DFT results

| compound | space group | functional | result |
|---|---|---|---|
| monoclinic Mg₂Ni₂In₃ | C2/m | r²SCAN | C46 0.8 GPa |
| triclinic C₆H₁₇GeN₃S₃ | P1̄ | r2SCAN+rVV10 | C24 -3.0 GPa; C25 2.3 GPa; C26 -1.8 GPa; C34 -1.9 GPa; C35 9.0 GPa; C36 -1.7 GPa |
| monoclinic Cs₈HfMo₆O₂₄ | C2/m | r²SCAN | C46 2.2 GPa |
| monoclinic PdNTe | P2₁/c | r2SCAN+rVV10 | C11 15.9 GPa; C12 6.7 GPa; C13 8.0 GPa; C22 73.3 GPa; C23 51.0 GPa; C33 50.4 GPa |
| monoclinic Hf₄NiPt₃ | Pm | r²SCAN | C46 0.8 GPa |
| monoclinic K₂Ru(NO)(NO₂)₂Cl₃ | P2₁/m | r²SCAN | C44 9.7 GPa; C55 10.5 GPa; C66 9.2 GPa; C15 -4.0 GPa; C25 -1.8 GPa; C35 -6.2 GPa |
| Nb2O5 | P1 | r²SCAN | C45 0.1 GPa; C46 -0.1 GPa; C56 0.4 GPa |
| triclinic Bi₁₁Co₂O₂₀ | P1 | r2SCAN+U | C44 25.7 GPa; C55 38.2 GPa; C66 34.0 GPa; C14 3.1 GPa; C15 4.2 GPa; C16 0.9 GPa |
| rhombohedral Mn₆Fe₇ | R3̄m | r²SCAN | C11 252 GPa; C12 66.8 GPa; C13 40.0 GPa; C33 258 GPa; C44 64.8 GPa; C14 6.7 GPa |
| orthorhombic FeIr₃ | Pmmm | r²SCAN | C44 180 GPa; C55 97.7 GPa; C66 220 GPa |
| triclinic Ba₂As₂O₇ | P1̄ | r²SCAN | C45 1.3 GPa; C46 2.4 GPa; C56 4.8 GPa |
| monoclinic Zn₂Si₂AsP₃ | C2 | r²SCAN | C11 165 GPa; C12 63.5 GPa; C13 41.1 GPa; C22 142 GPa; C23 60.9 GPa; C33 165 GPa |
| Gd5Y3O12 | I212121 | r²SCAN | C11 211 GPa; C12 110 GPa; C13 109 GPa; C22 212 GPa; C23 110 GPa; C33 212 GPa |
| monoclinic CaPO₃ | P2₁/c | r²SCAN | C46 1.9 GPa |
| monoclinic Ti₂S₃ | Cc | r²SCAN | C44 63.9 GPa; C55 62.4 GPa; C66 63.5 GPa; C15 -0.3 GPa; C25 -1.0 GPa; C35 -0.8 GPa |
| tetragonal Ti₂Ni₉Al | P4/mmm | r²SCAN | C11 297 GPa; C12 167 GPa; C13 168 GPa; C33 296 GPa; C44 146 GPa; C66 143 GPa |
| VCr3 | Immm | r²SCAN | C44 116 GPa; C55 70.8 GPa; C66 79.0 GPa |
| orthorhombic Zr₃AlC | Cmcm | r²SCAN | C44 95.9 GPa; C55 97.5 GPa; C66 112 GPa |
| rhombohedral ordered Hg₀.₅Cd₀.₅O | R3̄m | r²SCAN | C11 105 GPa; C12 56.7 GPa; C13 81.8 GPa; C33 288 GPa; C44 -0.1 GPa; C14 1.7 GPa |
| cubic Gd₁₆Ir₄In₄O | F4̄3m | r²SCAN | C11 112 GPa; C12 47.3 GPa; C44 29.8 GPa |
| La2MgIrO6 | P21/c | r²SCAN | C11 256 GPa; C12 129 GPa; C13 122 GPa; C22 211 GPa; C23 99.8 GPa; C33 277 GPa |
| Ti2MnRh9 | P4/mmm | r²SCAN | C11 356 GPa; C12 181 GPa; C13 182 GPa; C33 356 GPa; C44 170 GPa; C66 172 GPa |
| cubic Sr₃PBr₃ | I4₁32 | r2SCAN+rVV10 | C11 57.2 GPa; C12 5.9 GPa; C44 9.9 GPa |
| orthorhombic SmCoGe | Pnma | r²SCAN | C11 152 GPa; C12 37.7 GPa; C13 49.4 GPa; C22 169 GPa; C23 44.4 GPa; C33 67.5 GPa |